Simulation summary

HSE06 run on InZn2 [R-3m] (remark: without LO-TO splitting) finished: highest phonon wavenumber at q = 0 (without LO–TO splitting) = 173 1/cm
r2SCAN run on Ga4AlSb5 [I-4] (remark: without LO-TO splitting) finished: highest phonon wavenumber at q = 0 (without LO–TO splitting) = 305 1/cm
PET-OMat-S (machine-learned potential) run on AlCu2S4Sc [I-42m] (remark: without LO-TO splitting) finished: highest phonon wavenumber at q = 0 (without LO–TO splitting) = 412 1/cm
optPBE-vdW run on ordered Sr0.5Ca0.5Au [Fm-3m] (remark: without LO-TO splitting) finished: highest phonon wavenumber at q = 0 (without LO–TO splitting) = 162 1/cm
rVV10 run on Se4Te2Ti2V [C2/m] (remark: without LO-TO splitting) finished: highest phonon wavenumber at q = 0 (without LO–TO splitting) = 274 1/cm
r2SCAN+D3(BJ)-ATM run on ordered CuZn0.5Cd0.5VO4 [C2/m], (001) plane strained biaxially by +4.5% (remark: without LO-TO splitting) finished: highest phonon wavenumber at q = 0 (without LO–TO splitting) = 821 1/cm
PET-MAD-S 1.6 (machine-learned potential) run on HgTlGaSnBr4 [Cm] (remark: without LO-TO splitting) finished: highest phonon wavenumber at q = 0 (without LO–TO splitting) = 132 1/cm
PBEsol run on B2CS [I-42d] (remark: without LO-TO splitting) finished: highest phonon wavenumber at q = 0 (without LO–TO splitting) = 1022 1/cm
r2SCAN run on Hg2InRbSe4 [I222], in the unit cell of CsHg2InSe4 (remark: without LO-TO splitting) finished: highest phonon wavenumber at q = 0 (without LO–TO splitting) = 242 1/cm
HSE06 run on AsNb3 [Pm-3n] (remark: without LO-TO splitting) finished: highest phonon wavenumber at q = 0 (without LO–TO splitting) = 286 1/cm
PBEsol run on MgZnPbSnTe4 [P2/m] (remark: without LO-TO splitting) finished: highest phonon wavenumber at q = 0 (without LO–TO splitting) = 196 1/cm
PET-OMat-S (machine-learned potential) run on PdPtTi6 [Pm-3], (110)-plane biaxial strain: +2.25%, cell clamped out of plane (remark: without LO-TO splitting) finished: highest phonon wavenumber at q = 0 (without LO–TO splitting) = 305 1/cm